Lu3ScHfN4 (Cm)
functional: DFT-r2SCAN
mean Sc–neighbor distance (5 nearest neighbors): 2.317 angstrom
mean Lu–neighbor distance (5 nearest neighbors): 2.344 angstrom